PBEsol gives Ni-site Mg at the (011) twin boundary in NiSi (MnP structure type) (solute coverage of one atom per 0.66 nm²) (remark: not checked against measurements) a Rice-Wang strengthening energy per solute atom (positive = strengthening, negative = embrittling), solute left at its as-cleaved site of -1.44 eV.
r2SCAN gives W at the coherent Rh(111)/Ru(0001) interface (0.75 nm² of interface per solute atom, supercell with 1:1 surface cells, rotation angle 0°, in-plane strains in Ru of -0.6% and -0.6%) (remark: this method missed its lab check; an idealized interface, with no sites tried inside the Ru; the host has moments that may be an artifact; the conductor would break within itself first) a solute-induced change in the work of separation per solute atom in the Rice-Wang model, solute on the Ru side after fracture (negative = embrittling) of 2.59 eV and a ΔW_sep (solute on the Ru fracture surface) of 0.55 J/m^2.
RPBE gives V solute atom at the [1-10]-axis Σ11 symmetric tilt CSL boundary on the (113) plane of fcc Rh (solute coverage of one atom per 0.84 nm²) (remark: only its sign in r2SCAN was checked against measurements) a Rice-Wang strengthening energy per solute atom (positive = strengthening, negative = embrittling), solute left at its as-cleaved site of 0.19 eV.
PBEsol predicts that C occupying Si sites at the coincidence-lattice interface of tetragonal WSi2(110) against Ta-terminated TaN(0001) (WC structure) (1 solute per 0.71 nm², 4:9 surface unit cell match, twist angle 0.2°, TaN strain 3.1% and 2.3%) (remark: the same calculation in r2SCAN missed its lab check; an idealized interface, with no sites tried inside the TaN; the conductor would break within itself first) has a Rice-Wang change in cleavage work per impurity atom (negative when embrittling), impurity left on the TaN side of the cleaved interface of -0.27 eV.
r2SCAN gives substitutional S on Ir sites at the IrAl(110)/O-terminated α-quartz SiO2(0001) coincidence interface (1 solute per 1.27 nm², 10:6 surface unit cell match, twist angle 0°, SiO2 strain 1.4% and -0.6%) (remark: this method missed its lab check; an idealized interface, with no sites tried inside the SiO2; the partner has distorted; the host has moments that may be an artifact; the fracture surfaces are metastable; the conductor would break within itself first; the bare oxygen-rich face may have a lower form) a Rice-Wang change in cleavage work per impurity atom (negative when embrittling), impurity left on the IrAl side of the cleaved interface of -1.83 eV and a ΔW_sep (solute on the IrAl fracture surface) of -0.23 J/m^2.
RPBE gives interfacial Br in the Cu(111)/N-TiN(111) coincidence interface (N-terminated TiN) (1 solute per 0.66 nm², 4:3 surface unit cell match, twist angle 30°, TiN strain -2.4% and -2.4%) (remark: the same calculation in r2SCAN missed its lab check; an idealized interface, with no sites tried inside the TiN) a solute-induced change in the work of separation per solute atom in the Rice-Wang model, solute on the Cu side after fracture (negative = embrittling) of -3.43 eV.
RPBE gives interstitial F at the coincidence interface of Pnma NiSi(010) with Ta-terminated WC-type TaN(0001) (1 solute per 1.42 nm², 5:19 surface unit cell match, twist angle 7.4°, TaN strain 3.5% and -3%) (remark: the same calculation in r2SCAN missed its lab check; an idealized interface, with no sites tried inside the TaN; the conductor would break within itself first) a Rice-Wang change in cleavage work per impurity atom (negative when embrittling), impurity left on the TaN side of the cleaved interface of -3.16 eV.
RPBE gives Mn at the (21-31) twin interface of hcp Ru (solute coverage of one atom per 0.93 nm²) (remark: only its sign in r2SCAN was checked against measurements) a Rice-Wang strengthening energy per solute atom (positive = strengthening, negative = embrittling), solute left at its as-cleaved site of -0.47 eV.
r2SCAN predicts that Mn substituting for Al at the Σ5 (210)[001] symmetric tilt grain boundary in CsCl-type RuAl (one solute atom per 1.19 nm²) (remark: not checked against measurements; the host has moments that may be an artifact) has an effect of solute on work of separation, per solute atom, Rice-Wang (positive = cohesion-enhancing, negative = embrittling), ground-state solute site on either fracture surface of 0.00 eV, a solute-induced change in work of separation, with the solute at its most stable site on either fracture surface of 0.00 J/m^2 and a surface segregation energy from a substitutional site in bulk RuAl, solute at its most stable site on either fracture surface (negative if bound) of -0.07 eV.
RPBE predicts that Si segregated at the Σ9 (221)[1-10] symmetric tilt grain boundary in bcc W (solute coverage of one atom per 0.90 nm²) (remark: only its sign in r2SCAN was checked against measurements) has a Rice-Wang strengthening energy per solute atom (positive = strengthening, negative = embrittling), solute left at its as-cleaved site of 0.38 eV.
r2SCAN gives substitutional Cu at a Si site of the coincidence interface joining Si-terminated NiSi2(111) to N-terminated TiN(111) (1 solute per 0.88 nm², 7:12 surface unit cell match, twist angle 10.9°, TiN strain -2.8% and -2.8%) (remark: this method missed its lab check; an idealized interface, with no sites tried inside the TiN; the conductor would break within itself first; the fracture surfaces are metastable) a Rice-Wang change in cleavage work per impurity atom (negative when embrittling), impurity left on the NiSi2 side of the cleaved interface of -0.53 eV and a ΔW_sep (solute on the NiSi2 fracture surface) of -0.10 J/m^2.
RPBE+D4 predicts that Mn substituting for Al at the coincidence interface of Al-terminated θ-CuAl2(001) with two sheets of graphene (area per solute 1.08 nm², commensurate at 3:20 surface cells, twist angle of 15°, in-plane strains of 3.5% and -0.4% in the graphene) (remark: the same calculation in r2SCAN missed its lab check; an idealized interface, with no sites tried inside the graphene; its dispersion energy is unsure; its electronic state is unsure) has a Rice-Wang change in cleavage work per impurity atom (negative when embrittling), impurity left on the CuAl2 side of the cleaved interface of -0.06 eV.
PBEsol gives Ru segregated at the Σ9 (114)[1-10] symmetric tilt grain boundary in fcc Cu (solute coverage of one atom per 1.08 nm²) (remark: only its sign in r2SCAN was checked against measurements) an effect of solute on work of separation, per solute atom, Rice-Wang (positive = cohesion-enhancing, negative = embrittling), ground-state solute site on either fracture surface of 0.44 eV.
r2SCAN gives Mn replacing Si at the coincidence heterointerface of the tetragonal polymorph of MoSi2, (110) face, and the Ti-terminated (111) face of TiN (1 solute per 0.71 nm², 4:9 surface unit cell match, twist angle 0.1°, TiN strain 0.9% and 0.6%) (remark: this method missed its lab check; an idealized interface, with no sites tried inside the TiN; the conductor would break within itself first) a Rice-Wang change in cleavage work per impurity atom (negative when embrittling), impurity left on the TiN side of the cleaved interface of 0.71 eV and a ΔW_sep (solute on the TiN fracture surface) of 0.16 J/m^2.
r2SCAN gives Ni_Ir at the Σ5 (310)[001] STGB of CsCl-type IrAl (solute coverage of one atom per 0.85 nm²) (remark: not checked against measurements) a Rice-Wang strengthening energy per solute atom (positive = strengthening, negative = embrittling), solute left at its as-cleaved site of -0.01 eV, a ΔW_sep (solute at its as-cleaved surface site) of 0.00 J/m^2 and an E(solute at its as-cleaved free-surface site) − E(solute substituted in bulk IrAl) of -0.26 eV.
r2SCAN gives Cl substituting for Si at the metastable form of the coincidence interface of C54 TiSi2(001) with N-terminated TiN(111) (1 solute atom/1.38 nm², supercell matching 7:19 surface cells, rotation θ = 4.2°, ε(TiN) = -3.1%, -3.6%, with a < b < c) (remark: this method missed its lab check; an idealized interface, with no sites tried inside the TiN; the clean interface may be only metastable; the fracture surfaces are metastable; the host has moments that may be an artifact; the conductor would break within itself first) a Rice-Wang change in cleavage work per impurity atom (negative when embrittling), impurity left on the TiSi2 side of the cleaved interface of -3.12 eV and a ΔW_sep (solute on the TiSi2 fracture surface) of -0.36 J/m^2.